Computed values

Task: estimate the HISS result for interstitial O₂ in low-density a-InGaZnO₄ (4.75 g/cm³) (adjacent to a void, where the charge 0 state is a triplet O₂ molecule with no metal bound to either O) (remark: a learned potential made the glass; not checked against measurements, and a related check on crystals missed; one site in one model).
Answer: trap depth E_c − E_t (0/2-) 0.61 eV, trap depth E_c − E_t (0/-) 0.80 eV and trap depth E_c − E_t (-/2-) 0.42 eV

Q: What does HISS give for O_i in a-In-Ga-Zn-O (In:Ga:Zn = 2:1:3) (at a site where it rests at charge 0 as a peroxide ion, with O bonded to Zn at 1.99 Å, Zn at 2.01 Å, Zn at 2.41 Å, and O bonded to Zn at 2.05 Å, Zn at 2.18 Å, In at 2.27 Å) (remark: a learned potential made the glass; not checked against measurements, and a related check on crystals missed; one site in one model; includes a lasting rearrangement of the glass)?
A: The trap depth E_c − E_t (0/2-) is 0.94 eV and the trap level E_t − E_v (0/2-) is 2.05 eV.